Simulation summary

| formula | symmetry | case | observed | theory | result |
|---|---|---|---|---|---|
| BaSn2O3 | Cmcm | - | - | r²SCAN+rVV10 | crystallographic density D_x 5.47 g cm⁻³; energy relative to competing phases 162 meV atom⁻¹; cohesive energy 4.92 eV/atom |
| Ba₄GaO | Cmcm, #63 | - | - | r²SCAN | crystallographic density D_x 4.76 g cm⁻³; energy relative to competing phases 109 meV atom⁻¹; cohesive energy 3.29 eV/atom; total DOS at the Fermi energy 0.43 per eV per atom |
| MnP-type PdGe | - | - | - | GGA-PBEsol | crystallographic density D_x 9.40 g cm⁻³; energy relative to competing phases -66 meV atom⁻¹; total DOS at the Fermi energy 0.26 per eV per atom |
| RbLa2Mn2O7 | I4/mmm | - | - | r²SCAN+U | crystallographic density D_x 6.26 g cm⁻³; energy relative to competing phases 61 meV atom⁻¹; total DOS at the Fermi energy 0.09 per eV per atom |
| Cu₂GaAlO₄ | P3̄m1, #164 | - | - | r²SCAN | crystallographic density D_x 5.74 g cm⁻³; energy relative to competing phases 11 meV atom⁻¹; cohesive energy 5.07 eV/atom |
| Zr3Ge2 | P4/mbm | - | - | r²SCAN | crystallographic density D_x 7.14 g cm⁻³; energy relative to competing phases -4 meV atom⁻¹; cohesive energy 5.85 eV/atom; total DOS at the Fermi energy 0.764 per eV per atom |
| BaSr₂(PO₄)₂ | R3m, #160 | - | - | r²SCAN | crystallographic density D_x 4.73 g cm⁻³; energy relative to competing phases 16 meV atom⁻¹; cohesive energy 5.84 eV/atom |
| Cs12S3I5 | P-1 | - | - | r²SCAN+rVV10 | crystallographic density D_x 3.50 g cm⁻³; energy relative to competing phases 96 meV atom⁻¹; cohesive energy 2.66 eV/atom; total DOS at the Fermi energy 0.16 per eV per atom |
| CuHg₃Se₄ | I4̄2m, #121 | - | - | GGA-PBEsol | crystallographic density D_x 7.81 g cm⁻³; energy relative to competing phases 23 meV atom⁻¹; total DOS at the Fermi energy 0.40 per eV per atom |
| olivine-type MgAl₂S₄ | - | - | - | r²SCAN+rVV10 | crystallographic density D_x 2.57 g cm⁻³; energy relative to competing phases -28 meV atom⁻¹; cohesive energy 4.50 eV/atom |
| RhSb2 | P21/c | - | density 8.89 g/cm³ (X-ray density) | optB86b-vdW | crystallographic density D_x 8.64 g cm⁻³; energy relative to competing phases -46 meV atom⁻¹; total DOS at the Fermi energy 0.04 per eV per atom |
| Rb₂SeS₂ | Cmc2₁, #36 | - | - | r²SCAN+rVV10 | crystallographic density D_x 3.46 g cm⁻³; energy relative to competing phases -6 meV atom⁻¹; cohesive energy 3.08 eV/atom |
| ZrSeBr | Pmmn, #59 | - | - | rev-vdW-DF2 | crystallographic density D_x 5.44 g cm⁻³; energy relative to competing phases -4 meV atom⁻¹; total DOS at the Fermi energy 0.44 per eV per atom |
| Tm₃CrO₆ | R3̄, #148 | - | - | r²SCAN | crystallographic density D_x 8.50 g cm⁻³; energy relative to competing phases 18 meV atom⁻¹ |
| Cs₂In₇Sb | P4̄m2, #115 | - | - | r²SCAN+rVV10 | crystallographic density D_x 6.13 g cm⁻³; energy relative to competing phases 41 meV atom⁻¹; cohesive energy 2.54 eV/atom; total DOS at the Fermi energy 0.42 per eV per atom |
| Mg₃Hg₂Se₅ | C2, #5 | - | - | r²SCAN | crystallographic density D_x 5.25 g cm⁻³; energy relative to competing phases 15 meV atom⁻¹; cohesive energy 2.84 eV/atom |
| Ti₂NbSn | P4₂/mmc, #131 | - | - | r²SCAN | crystallographic density D_x 6.97 g cm⁻³; energy relative to competing phases 79 meV atom⁻¹; cohesive energy 5.04 eV/atom; total DOS at the Fermi energy 1.15 per eV per atom |
| Cu₃AsSeS₃ | Cm, #8 | - | - | r²SCAN | crystallographic density D_x 4.84 g cm⁻³; energy relative to competing phases 33 meV atom⁻¹; cohesive energy 3.50 eV/atom; total DOS at the Fermi energy 0.09 per eV per atom |
| SiAsS | P-1 | - | - | r²SCAN+rVV10 | crystallographic density D_x 3.22 g cm⁻³; energy relative to competing phases 67 meV atom⁻¹; cohesive energy 4.00 eV/atom |
| Ba₃CoO₅ | P4/ncc, #130 | - | - | r²SCAN | crystallographic density D_x 5.90 g cm⁻³; energy relative to competing phases -13 meV atom⁻¹; cohesive energy 5.17 eV/atom |
| CsNdHgSe₃ | Cmcm, #63 | - | density 6.219 g/cm³ (orthorhombic, 153 K, calculated from X-ray cell) | r²SCAN+rVV10 | crystallographic density D_x 6.13 g cm⁻³; energy relative to competing phases -16 meV atom⁻¹ |
| Gd₂Co₂Zn | Immm, #71 | - | - | r²SCAN | crystallographic density D_x 8.82 g cm⁻³; energy relative to competing phases 57 meV atom⁻¹; cohesive energy 3.93 eV/atom; total DOS at the Fermi energy 0.75 per eV per atom |
| Ga₂AlTe₃ | C2/m, #12 | - | - | r²SCAN+rVV10 | crystallographic density D_x 4.92 g cm⁻³; energy relative to competing phases 0 meV atom⁻¹; cohesive energy 3.32 eV/atom |
| ZnGeAsP | Cc, #9 | - | - | r²SCAN | crystallographic density D_x 4.79 g cm⁻³; energy relative to competing phases 3 meV atom⁻¹; cohesive energy 3.16 eV/atom |
| Sm₂CoMnO₆ | P2₁/c, #14 | - | - | r²SCAN+U | crystallographic density D_x 7.46 g cm⁻³; energy relative to competing phases -54 meV atom⁻¹ |
| NaAsTeO6 | P-31c | - | - | r²SCAN | crystallographic density D_x 4.78 g cm⁻³; energy relative to competing phases -60 meV atom⁻¹; cohesive energy 3.97 eV/atom |
| Pb₂Bi₂O₂S₃ | C2/m, #12 | - | - | r²SCAN+rVV10 | crystallographic density D_x 7.92 g cm⁻³; energy relative to competing phases 29 meV atom⁻¹; cohesive energy 3.80 eV/atom |
| Ba₃Zr₂O₇ | I4/mmm, #139 | - | - | r²SCAN | crystallographic density D_x 6.08 g cm⁻³; energy relative to competing phases -1 meV atom⁻¹; cohesive energy 6.59 eV/atom |
| Ce5Nb2O12 | C2/m | - | - | r²SCAN | crystallographic density D_x 6.36 g cm⁻³; energy relative to competing phases -2 meV atom⁻¹; cohesive energy 7.02 eV/atom |
| shandite Rh₃Sn₂S₂ | R3̄m, #166 | ISPIN = 1 | Rh3Sn2S2 (trigonal, R-3m): density 8.243 g/cm³ (X-ray density) | r²SCAN | crystallographic density D_x 8.13 g cm⁻³; cohesive energy 4.63 eV/atom; total DOS at the Fermi energy 0.774 per eV per atom |
| olivine-type Mg2SiS4 | Pnma | - | - | r²SCAN+rVV10 | crystallographic density D_x 2.46 g cm⁻³; energy relative to competing phases -46 meV atom⁻¹; cohesive energy 4.30 eV/atom |
| Li5ReN4 | Pmmn | - | - | r²SCAN+rVV10 | crystallographic density D_x 4.32 g cm⁻³; energy relative to competing phases -99 meV atom⁻¹; cohesive energy 4.34 eV/atom |